First-principles data

DFT (r2SCAN) run on magnesium cadmium zinc sulfide (MgCd2ZnS4) in Pmm2, No. 25 finished: crystallographic density Dx = 3.971 g/cc, mean nearest-neighbor separation = 2.419 Å, length of lattice vector a = 4.018 Å, cell length b = 8.058 Å, cell length c = 5.717 Å, average distance from the S site to its 4 nearest neighbors = 2.470 Å
DFT (r2SCAN) run on ordered Cd0.5Hg0.5S in Cm, No. 8 finished: calculated bandgap energy = 0.61 eV
DFT (PBEsol) run on intermetallic CaAu4ZnIn in I-4m2, No. 119 finished: lowest ω_opt(Γ) (< 0 if imaginary) = 18.39 cm-1
r2SCAN+D3(BJ) run on LaHSe2 in P2_1/m, No. 11 finished: conduction-band effective mass = 1.35 mₑ